Calculated properties

| compound | symmetry | case | method | remark | result |
|---|---|---|---|---|---|
| monoclinic SrAlSiP₃ | P2₁, No. 4 | - | PET-OMAD-S (machine-learned potential) | - | E_f -0.59 eV/atom |
| tetragonal HfZr₃Au₂ | P4mm, No. 99 | - | r2SCAN | - | volume per atom 20.9 Å³/atom |
| cubic ZrNbAl₄ | F4̄3m, No. 216 | - | optB86b-vdW | - | E_f -0.41 eV/atom |
| trigonal KMgSbCl₆ | P312, No. 149 | - | PET-MAD-S 1.6 (machine-learned potential) | - | E_f -1.69 eV/atom |
| Sr2CdSe2F2 | P-4m2 | - | mTASK | doubtful | orientationally averaged effective hole mass (harmonic average) 0.956 m₀ |
| rhombohedral Ca₂SSe | R3̄m, No. 166 | -1.5% [0001] uniaxial strain | DD-PBE0 | - | calculated direct gap E_g,dir 4.266 eV |
| trigonal Zr₂Ni₄ZnAl | P3̄m1, No. 164 | - | PBEsol+DMFT | - | largest persistent d-electron local moment in the paramagnet 0.053 μB; largest instantaneous d-electron local moment 1.009 μB; quasiparticle mass enhancement factor m*/m_b 1.125 |
| Ga3BP4 | P-4m2 | - | LDA | - | orientationally averaged effective hole mass (harmonic average) 0.228 m₀; G_H 62.57 GPa; Young's modulus E in the Hill approximation 156.9 GPa; elastic modulus C11 193.8 GPa; elastic modulus C12 43.23 GPa |
| tetragonal ZrPt₂Cu | I4/mmm, No. 139 | - | PBEsol | - | lowest zone-centre optic mode frequency (negative when imaginary) 117.3 cm-1; ρ_ph(300 K) in the ab plane 12.46 μΩ·cm; phonon resistivity ρ_ph parallel to c at room temperature 7.043 μΩ·cm; electron-phonon coupling parameter 0.186; 300 K electron mean free path 13.77 nm |
| cubic SnPd₂Cu | Fm3̄m, No. 225 | - | HISS+SOC | - | calculated band gap E_g 0.00 eV |
| orthorhombic Mg₂HgZnTe₄ | Pmm2, No. 25 | - | PBEsol | - | lowest zone-centre optic mode frequency (negative when imaginary) 25.12 cm-1 |
| orthorhombic CrNb₂CN₂ | Immm, No. 71 | (010) in-plane biaxial strain of -1.5% | HSE06 | - | total magnetic moment per atom 0.00 μB per atom |
| tetragonal Ga₄SiGeTe₂ | I4̄, No. 82 | - | r2SCAN | - | calculated band gap E_g 0.97 eV |
| hexagonal Sb₂Te | P3̄m1, No. 164 | (101̄0) in-plane biaxial strain of +1.5% | LDA+SOC | - | DOS within ~0.2 eV of E_F 0.082 states/eV per atom |
| tetragonal NbNiCu₂ | P4mm, No. 99 | - | r2SCAN-L | - | volume per atom 13.1 Å³/atom |
| tetragonal Lu₂PdAg | P4/mmm, No. 123 | - | r2SCAN | without LO-TO splitting | highest Γ-point phonon frequency 129 cm-1 |
| monoclinic InAl₃N₃P | Pm, No. 6 | - | optB86b-vdW | doubtful: it includes the strain energy of another functional's geometry | E_f -0.85 eV/atom |
| monoclinic InBiS₂ | P2/c, No. 13 | - | PBEsol | - | E_f -0.43 eV/atom |
| Ba2ZrTiO6 | Fm-3m | +1.5% uniaxial strain along [111] | PBEsol | - | lowest zone-centre optic mode frequency (negative when imaginary) 99.19 cm-1; ⟨ε_∞⟩ 5.679; n_∞ (orientational average) 2.383; double refraction (n_e − n_o) 0.011 |
| MoPt2-type WPt₂ | - | - | r2SCAN | - | unit-cell edge length a 2.771 Å; b 3.957 Å; length of lattice vector c 8.298 Å; crystallographic density D_x 20.95 g/cc; average distance from each atom to its closest neighbor 2.729 Å; minimum distance from W to its nearest neighbors 2.769 Å |
| orthorhombic Cu₂Ag | Cmcm, No. 63 | - | LDA | - | E_f 0.09 eV/atom |
| rhombohedral KNa₂Au₃SbP | R3m, No. 160 | (0001) in-plane biaxial strain of -1.6% | PBEsol | without LO-TO splitting | highest Γ-point phonon frequency 327 cm-1 |
| rhombohedral LaBiRuAlO₆ | R3, No. 146 | under an applied pressure of 12 GPa | rev-vdW-DF2 | - | total magnetic moment per atom 0.10 μB per atom |
| MoN | P63/mmc | +1.2% biaxial strain in the (11-20) plane | PBEsol | - | DOS within ~0.2 eV of E_F 0.387 states/eV per atom; E_strain 7.064 meV/atom; mean in-plane stress (negative in compression) 9.411 GPa |